{"compound": "rhombohedral Y2RhSe", "space_group": "R-3m, #166", "method": "r2SCAN", "ρ_calc [g/cm^3]": 6.27, "signed distance to the hull of all other phases (positive above) [meV/atom]": 85, "crystal binding energy relative to isolated atoms [eV/atom]": 5.43, "total DOS at the Fermi energy [per eV per atom]": 0.58}
{"compound": "tetragonal Pr5Sb2Te2", "space_group": "P4/nmm, #129", "method": "r2SCAN+rVV10", "ρ_calc [g/cm^3]": 6.85, "signed distance to the hull of all other phases (positive above) [meV/atom]": 19, "total DOS at the Fermi energy [per eV per atom]": 0.57}
{"compound": "rhombohedral ThAgPO", "space_group": "R-3m, #166", "method": "r2SCAN", "ρ_calc [g/cm^3]": 8.63, "signed distance to the hull of all other phases (positive above) [meV/atom]": 77, "crystal binding energy relative to isolated atoms [eV/atom]": 5.75}
{"compound": "Sr2RuSi", "space_group": "R3m", "method": "r2SCAN+rVV10", "ρ_calc [g/cm^3]": 4.11, "signed distance to the hull of all other phases (positive above) [meV/atom]": 127, "crystal binding energy relative to isolated atoms [eV/atom]": 4.19, "total DOS at the Fermi energy [per eV per atom]": 0.66}